Calculated properties

| crystal | space group | case | theory | result |
|---|---|---|---|---|
| CsLaIn2I6 | R3 | +0.8% biaxial strain in the (0001) plane | DFT-r2SCAN | volume 51.8 Å³ per atom |
| Ru3AlNi2 | P3m1 | - | WC | density of states within about 0.2 eV of the Fermi level 0.824 states/eV per atom |